First-principles data

According to DFT-PBEsol, Ba2Cu3Se5 in Cmmm (remark: without LO-TO splitting) has a highest phonon wavenumber at q = 0 (without LO–TO splitting) of 271 cm⁻¹.
At the r²SCAN+D3(BJ) level, CdCs$_{2}$Cl$_{2}$Br$_{2}$ in I4/mmm (remark: without LO-TO splitting) shows a highest phonon wavenumber at q = 0 (without LO–TO splitting) of 221 cm⁻¹.
At the DFT-PBEsol level, Cd$_{2}$ZnTe$_{3}$ in P3m1 (remark: without LO-TO splitting) shows a highest phonon wavenumber at q = 0 (without LO–TO splitting) of 188 cm⁻¹.
At the EAM (force field) level, Pd2PtAu in P4/mmm (remark: without LO-TO splitting) shows a highest phonon wavenumber at q = 0 (without LO–TO splitting) of 179 cm⁻¹.
At the DFT-PBEsol level, VInCaF$_{6}$ in P312 (-0.75% uniaxial strain along [0001]) (remark: without LO-TO splitting) shows a highest phonon wavenumber at q = 0 (without LO–TO splitting) of 491 cm⁻¹.
According to DFT-PBEsol, Sr$_{2}$CP$_{2}$ClBr in Cm (remark: without LO-TO splitting) has a highest phonon wavenumber at q = 0 (without LO–TO splitting) of 1281 cm⁻¹.
At the DFT (LDA) level, SnPb$_{3}$Se$_{3}$Te in R3m (-3% biaxial strain in the (0001) plane) (remark: doubtful: differences from other cells or methods may come from unequal k-meshes, smearings or other settings; without LO-TO splitting) shows a highest phonon wavenumber at q = 0 (without LO–TO splitting) of 161 cm⁻¹.
According to DFT-PBEsol, CaNaRb2F6 in Fm-3m, no. 225 (at 9 GPa) (remark: without LO-TO splitting) has a highest phonon wavenumber at q = 0 (without LO–TO splitting) of 526 cm⁻¹.
At the SOGGA level, Ni$_{2}$PtTi in P4/mmm (remark: without LO-TO splitting) shows a highest phonon wavenumber at q = 0 (without LO–TO splitting) of 252 cm⁻¹.
According to r²SCAN+rVV10, FeC$_{2}$N$_{2}$SeS in Cm (remark: not the ground state; without LO-TO splitting) has a highest phonon wavenumber at q = 0 (without LO–TO splitting) of 2155 cm⁻¹.
According to rSCAN, half-Heusler PdTiGe (remark: without LO-TO splitting) has a highest phonon wavenumber at q = 0 (without LO–TO splitting) of 250 cm⁻¹.
At the PET-OMat-S (machine-learned potential) level, CuNiZn in Imma (remark: without LO-TO splitting) shows a highest phonon wavenumber at q = 0 (without LO–TO splitting) of 388 cm⁻¹.